* Cu3AsS4 in P-43m, Au substituting for As, 1 in 4: r2SCAN electronic DOS in a window of about ±0.4 eV centered on the Fermi energy 0.502 states/eV per atom
* Al3GaCo3 in R-3m, Zn_{Ga} defect, 1 in 4: PBEsol electronic DOS in a window of about ±0.4 eV centered on the Fermi energy 0.534 states/eV per atom, spin polarization ratio near the Fermi energy 8.24 %, total spin magnetic moment of the cell 2.494 Bohr magnetons, maximum local spin moment 0.229 Bohr magnetons
* ZnNb3 in Pm-3n, V_{Nb}× defect, 32-atom cell: HSE12s electronic DOS in a window of about ±0.4 eV centered on the Fermi energy 0.925 states/eV per atom
* GaTi6C in R-3, P_{C} defect, 1 in 4: r2SCAN electronic DOS in a window of about ±0.4 eV centered on the Fermi energy 0.961 states/eV per atom
* W3Nb in P42/mmc, Sn_{Nb} defect, 1 in 8: HSE06 electronic DOS in a window of about ±0.4 eV centered on the Fermi energy 0.455 states/eV per atom
* Ni5Pd2Fe in Pbam, Au_{Fe} defect, 1 in 4: HSE06 electronic DOS in a window of about ±0.4 eV centered on the Fermi energy 0.270 states/eV per atom, spin polarization ratio near the Fermi energy -29.74 %, total spin magnetic moment of the cell 31.46 Bohr magnetons, maximum local spin moment 3.569 Bohr magnetons
* Zr4InC2Se in P-6m2, Hf substituting for Zr (site 2 of 2), 1 in 16: HSE06 electronic DOS in a window of about ±0.4 eV centered on the Fermi energy 0.183 states/eV per atom
* Sn3Pd4Sr2As in P-4m2, V_{Sn}× defect (5-fold site), 30-atom cell: HSE12 electronic DOS in a window of about ±0.4 eV centered on the Fermi energy 0.318 states/eV per atom
* Sn4ZnRh2 in R-3m, Sn_{i}× defect, 28-atom cell: r2SCAN electronic DOS in a window of about ±0.4 eV centered on the Fermi energy 0.372 states/eV per atom
* GaAlIn2Zr4 in P4/mmm: WC electronic DOS in a window of about ±0.4 eV centered on the Fermi energy 0.636 states/eV per atom
* beta′-Mg9Si5: PBEsol+D3 electronic DOS in a window of about ±0.4 eV centered on the Fermi energy 0.128 states/eV per atom
* Sn2Ru2Mg in P4/mbm, V_{Ru}× defect, 30-atom cell: PBEsol electronic DOS in a window of about ±0.4 eV centered on the Fermi energy 0.399 states/eV per atom
* tau-MnAl in P4/mmm, Sb substituting for Mn, 1 in 16: r2SCAN electronic DOS in a window of about ±0.4 eV centered on the Fermi energy 0.519 states/eV per atom, spin polarization ratio near the Fermi energy -29.68 %, maximum local spin moment 3.222 Bohr magnetons
* ZrNi2Si2 in I4/mmm, Ag substituting for Ni, 1 in 10: HSE06 electronic DOS in a window of about ±0.4 eV centered on the Fermi energy 0.356 states/eV per atom
* PdCoTi4 in P4/mmm: r2SCAN+rVV10 electronic DOS in a window of about ±0.4 eV centered on the Fermi energy 0.718 states/eV per atom, spin polarization ratio near the Fermi energy 5.21 %, maximum local spin moment 1.226 Bohr magnetons
* Fe6IrGa in R-3m: BLYP electronic DOS in a window of about ±0.4 eV centered on the Fermi energy 0.907 states/eV per atom, spin polarization ratio near the Fermi energy -15.88 %, maximum local spin moment 2.397 Bohr magnetons